* WMo2 (Fmmm), (001) surface, 13.3 Å film: optB86b-vdW work function 4.72 eV
* MoW$_{4}$N$_{5}$ (Amm2, no. 38), S$_{N}$ defect (site 3 of 5), 20% S: PBE density of states within about 0.4 eV of the Fermi level 0.501 states/eV per atom
* BiSnSbTe$_{4}$ (C2/m, no. 12): r2SCAN+rVV10 calculated band gap 0.54 eV
* β1-NiZn (P4/mmm), (110) surface, 5.7 Å film: PBEsol density of states within about 0.2 eV of the Fermi level 0.428 states/eV per atom